Computed values

wurtzite GaN (P63mc), Mn on Ga's site, charge +1, spin 3/2, about Cs symmetry, nucleus: Mn with 4 N at 1.87 to 1.91 Å, part of the defect and with the most spin; r2SCAN on HSE06 geometries (remark: not checked against measurements); manganese-55 quadrupolar coupling constant 67.7 MHz
sinoite (Si2N2O), Mn_Si defect, charge 0, spin 3/2, about C1 symmetry, nucleus: Mn with 1 O at 1.77 Å and 3 N at 1.81 to 1.84 Å, part of the defect and with the most spin; r2SCAN on HSE06 geometries (remark: not checked against measurements; the sign means little, as η is near 1); manganese-55 quadrupolar coupling constant -72.8 MHz